Pt<sub>2</sub>Cu (No. 62), (001)-oriented surface, film thickness 16.2 Å by DFT-r2SCAN => work function Φ 5.03 eV
MnFe<sub>3</sub>Co (No. 44) by DFT-PBEsol (remark: doubtful) => D(E) averaged from about 0.2 eV below to about 0.2 eV above E<sub>F</sub> 1.262 states/eV per atom, spin polarisation in the vicinity of the Fermi level -18.73 %, largest single-site spin moment (m<sub>max</sub>) 1.434 μB
ScZnIn (No. 189), (10-10)-oriented surface, film thickness 6.6 Å by DFT-HSE06 (remark: doubtful: it includes the strain energy of another functional's geometry) => specific surface energy 1.19 J/m²
Ta<sub>2</sub>MoVS<sub>8</sub> (No. 25), neutral sulfur antisite on the tantalum site (S<sub>Ta</sub>) (site 1 of 2), 24-atom supercell by DFT-r2SCAN => D(E) averaged from about 0.4 eV below to about 0.4 eV above E<sub>F</sub> 0.298 states/eV per atom, spin polarisation in the vicinity of the Fermi level -16.14 %, net spin magnetic moment per cell 4.221 μB, largest single-site spin moment (m<sub>max</sub>) 1.299 μB